Within r²SCAN, a pair made of sulfur on the nitrogen site and an aluminum-site vacancy in wurtzite AlN (lowest formation energy configuration for each q) (remark: not checked against measurements) is found to have a relaxation volume of the defect with charge -1, electron chemical potential at the VBM of 11.0 Å3, a trace of the relaxation volume tensor for q = -1, EF at the CBM of 4.2 Å3, a dE_f/dε_∥ ((001) biaxial strain, tension positive, charge state -1, EF = E_VBM) of -305 meV/%, a strain sensitivity of the defect formation energy under [100] uniaxial tensile stress, signed minimum over orientations (q = -1, Fermi level at VBM) of -125 meV/% and a max ∂E_form/∂ε for [100] uniaxial stress, tension positive, maximum taken over orientations, charge state q = -1, εF = VBM of -84 meV/%.
Within HSE06, Co on Sn's site in rutile SnO2 (P42/mnm) (charge 0, spin 1/2, about D2h symmetry, nucleus: Sn with 6 O at 2.06 to 2.09 Å, 3.68 Å from the atom with the most spin, mean of 4 alike) (remark: the isotropic part lacks core polarization) is found to have an A(¹¹⁹Sn) principal value (smallest in magnitude) of -47.1 MHz, a ¹¹⁹Sn hyperfine A-tensor eigenvalue with the second-largest absolute value of -47.4 MHz and an A(¹¹⁹Sn) principal value (largest in magnitude) of -48.1 MHz.
Within rev-vdW-DF2, the reaction ScCl3(g) + 7 SiHCl3(g) → ScSi(s) + 6 SiCl4(g) + 7/2 H2(g) (remark: this method missed its lab check, putting depositions too far uphill) is found to have a reaction energy from total electronic energies of 0.38 eV, a ΔG at 200 °C with each gas at 1 bar of 0.30 eV, a ΔG at 300 °C with each gas at 1 bar of 0.30 eV and a ΔG at 400 °C with each gas at 1 bar of 0.30 eV.
SnH3(CH3) + BH3 → SnH4 + BH2CH3 (gas-phase ligand exchange) was studied in CCSD(T)//ωB97X-D3(BJ) (remark: not checked against measurements; its basis overbinds saddles with such heavy atoms, so the barrier is probably too low), where its enthalpy barrier at 298 K with respect to the free reactants on the singlet potential energy surface equals 38.9 kJ/mol.
Within r²SCAN on HSE06 geometries, a pair made of nitrogen on the oxygen site and phosphorus on the silicon site in zircon (ZrSiO4) (charge -1, spin 1/2, about C1 symmetry, nucleus: O with 1 Si at 1.61 Å and 2 Zr at 2.19 to 2.21 Å, 2.21 Å from the atom with the most spin) (remark: this charge is never the stable one) is found to have a site spin magnetisation (Voronoi-cell integration) of 0.030 electrons.
The Cu-O pair (Cu on Al's site and interstitial O) in Al (Fm-3m) (108-site supercell, 4.43 Å apart, sharing 1 host neighbour, O beside 4 Al) was studied in PBEsol on rescaled r²SCAN geometries (remark: not checked against measurements; may not be converged with the k-mesh), where its Eb (positive if bound) equals 0.009 eV.
Within r²SCAN on HSE06 geometries, a pair made of scandium on the zirconium site and scandium on the zirconium site in baddeleyite (ZrO2) (charge -1, spin 1/2, about C1 symmetry, nucleus: O with 2 Zr at 2.02 to 2.05 Å and 1 Sc at 2.15 Å, 2.76 Å from the atom with the most spin) (remark: this charge is never the stable one; in a test radical the isotropic part was over 25% off the all-electron value) is found to have a ¹⁷O isotropic hyperfine coupling constant of -4.92 MHz and a uniaxial hyperfine constant b of the oxygen-17 nucleus (A∥ = a + 2b) of -5.67 MHz.
the second transition state in the aqueous oxidation of the Si-Ge bond of SiH(GeH3)(OH)-GeH3 (a cluster model of SiGe) by H2O2 with F⁻ (3 further explicit waters, etchant at 1 mol/L, its parts already together, multistep oxidation; at this point: Ge-O forms, Si-Ge breaks, O-O breaks and 2 H transfers) was studied in B3LYP-D4/C-PCM, where its Si–Ge distance to the leaving group equals 2.563 Å and its imaginary frequency magnitude equals 379 1/cm.
Within r²SCAN+rVV10//rev-vdW-DF2, the reaction Ru(dmpd)2(g) + CH3OH(g) → Ru(s) + 2 Hdmpd(g) + HCHO(g) (Hdmpd: 2,4-dimethyl-1,3-pentadiene, dmpd: 2,4-dimethylpentadienyl) (remark: this method missed its lab check, putting depositions too far uphill) is found to have a reaction energy from total electronic energies of 0.13 eV, a ΔG at 200 °C with each gas at 1 bar of -1.14 eV, a ΔG at 300 °C with each gas at 1 bar of -1.38 eV and a ΔG at 400 °C with each gas at 1 bar of -1.62 eV.
the gas-phase dissociation MnCp(CO)2(NCMe)⁻ (in loosely held pieces) → MnCp(CO)(NCMe)⁻ (rearranged) + CO (NCMe: acetonitrile) was studied in ωB97M-V//ωB97X-D3(BJ) (remark: not checked against measurements; the double hybrid and the other functionals disagree; the ion may have a lower form; a ground state's spin is unsure; spin-contaminated), where its E_diss at 0 K equals 1.17 eV.
Within binary-encounter-Bethe (BEB) theory on G0W0 levels//ωB97X-D3(BJ), gaseous CF3CF=CH2 (name: 2,3,3,3-tetrafluoropropene) (remark: this method missed its lab check) is found to have a maximum total electron-impact ionization cross section of 10.0 Å².
vacancy-compensated, anion-doped Pca2₁ ZrO2 with C on 1.56% of anion sites and 1.56% of O sites empty (free of stress, Zr32CO62 per cell, easiest unconstrained route found for 180° polarization switching in 32 formula units) was studied in GGA-PBEsol (remark: not checked against measurements; its saddle is one of uniform reversal), where its polarization reversal barrier equals 15.4 meV per formula unit.
The reaction O-SiH2(NHtBu)* + NH3 → O-SiH(NH2)(NHtBu)* + H2 (co-reactant's ligand exchange; following O-H* + SiH2(NHtBu)2 → O-SiH2(NHtBu)* + tBuNH2; the grafted Si is bonded to one O of the surface) on hydroxylated α-cristobalite SiO2(101) (single silanols, 4.9 OH/nm²) (1.63 nm² surface cell) was studied in transition-state theory on HSE06-D3(BJ)//r²SCAN+rVV10 with a CCSD(T) cluster correction (remark: r2SCAN+rVV10 missed its lab check on barriers; a higher saddle may lie on the way), where its log10 reaction rate (s⁻¹ per free site, from the gas, 1 Torr, 100 °C) equals -14.4, its log10 reaction rate (s⁻¹ per free site, from the gas, 1 Torr, 200 °C) equals -11.2, its log10 reaction rate (s⁻¹ per free site, from the gas, 1 Torr, 300 °C) equals -9.1, its log10 reaction rate (s⁻¹ per free site, from the gas, 1 Torr, 400 °C) equals -7.7, its common logarithm of the rate coefficient in s⁻¹ for reaction from the adsorbed state at T = 100 °C equals -12.4 and its common logarithm of the rate coefficient in s⁻¹ for reaction from the adsorbed state at T = 200 °C equals -7.5.
The mean spectrum of 8 random O atoms in amorphous In-Ga-Zn oxide (In:Ga:Zn = 2:1:3) (defect-free, quenched sample 2, 1 eV broadening, energy scale calibrated to ZnO's measured peak) was studied in r²SCAN with half a core hole (remark: such values missed their lab check; a learned potential made the glass), where its leading-edge position of the O K-edge XAS at σ_abs = 0.25 Mb equals 531.85 eV, its centre of gravity of the oxygen K-edge X-ray absorption spectrum over 528–548 eV equals 538.65 eV, its X-ray absorption peak energy Ep (O K edge, 1st of 2 peaks) equals 534.9 eV and its photon energy of O K-edge absorption peak 2 of 2 equals 537.9 eV.
A pair made of manganese on the gallium site and a nitrogen-site vacancy in alpha-GaN (charge +3, spin 2, about Cs symmetry, nucleus: Ga with 4 N at 1.94 to 1.97 Å, 3.34 Å from the atom with the most spin) was studied in r²SCAN on HSE06 geometries (remark: the isotropic part lacks core polarization; in a test radical the isotropic part was over 25% off the all-electron value), where its ⁶⁹Ga isotropic hyperfine coupling equals 23.1 MHz and its dipolar hyperfine coupling T(⁶⁹Ga) (A∥ = A_iso + 2T) equals 1.26 MHz.
The Si-O pair (Si on Al's site and O off-centre on a vacant Ni site) in NiAl (Pm-3m) (CsCl type structure, 108-site supercell, 3.29 Å apart, on lattice sites 2.48 Å apart, sharing no host neighbours, O beside 4 Al and 1 Ni) was studied in PBEsol on rescaled r²SCAN geometries (remark: not checked against measurements; may include binding to the vacancy beside O), where its Eb (positive if bound) equals -0.021 eV.